First-principles data

1. (C₆H₄O₂)(C₆I₂F₄) (P-1): r²SCAN+rVV10 electron density-of-states effective mass 5.6 mₑ, CB effective density of states at room temperature 3.4e+20 cm⁻³, energy separation between the two lowest conduction bands 2.50 eV, hole effective mass 3.3 mₑ, DOS effective mass m*_DOS (holes) 3.5 mₑ, NV (300 K) 1.7e+20 cm⁻³
2. barium lanthanum platinum oxide Ba₃LaPt₂O₉ (C2/c): DFT (r2SCAN) worst-axis resistivity scaling figure of merit ρ0 × λ 210 ×10⁻¹⁶ Ω m², current spin polarisation P -95 %
3. sodium iron bromide NaFe₂Br₆ (C2): r²SCAN+U+rVV10 E_above_hull 69 meV atom⁻¹, volumetric mass density 3.73 g/cm3
4. Na2MnRuO6 (P21/c): r²SCAN+U unsigned quadrupole coupling constant (QCC) of Mn 1.23 MHz, max. NQR freq. (Mn) 0.342 MHz, EFG tensor eigenvalue Vzz for Ru 1.24 ×10²¹ V/m², quadrupole asymmetry parameter for ruthenium 0.29, unsigned quadrupole coupling constant (QCC) of Ru 13.7 MHz, max. NQR freq. (Ru) 4.05 MHz
5. gold fluoride AuF₃ (P6₁22): r²SCAN+rVV10 effective mass of conduction electrons within the a–b plane 3.6 mₑ, electron effective mass along the c axis 1.8 mₑ
6. SrAg₄Au₂ intermetallic (Cmmm): DFT (r2SCAN) worst-axis resistivity scaling figure of merit ρ0 × λ 17.3 ×10⁻¹⁶ Ω m²
7. In (Fddd): DFT (r2SCAN) In-5s N(EF) per eV per In atom 0.12, In-5p N(EF) per eV per In atom 0.28
8. Br₈FPa₂ (Immm): r²SCAN+rVV10 Pa 6d PDOS per atom integrated over occupied states 1.8, normalized first moment of the occupied Pa 6d projected density of states about EF -3.92 eV, Pa 5f PDOS per atom integrated over occupied states 1.7, normalized first moment of the occupied Pa 5f projected density of states about EF -2.06 eV, Br 4p PDOS per atom integrated over occupied states 5.2, normalized first moment of the occupied Br 4p projected density of states about EF -3.04 eV